Calculated properties

Crystal; System; Functional; Remark; Quadrupole coupling C_Q of ¹⁷O [MHz]; Field-gradient asymmetry η
InGaZnO4 in a low-density amorphous state at 4.75 g/cm³; "O atom (bonded to 2 In and 1 Ga; 2.66 Å from the defect) at interstitial H (charge -1; as a hydroxyl; nearest metals Ga at 2.4 Å, In at 2.5 Å, Zn at 2.7 Å, In at 2.9 Å and In at 3.0 Å)"; r2SCAN meta-GGA; "such values missed their lab check; a learned potential made the glass; metals trap two of the electrons, and in HSE06 such forms are almost never as stable as charge +1"; 5.23; 0.88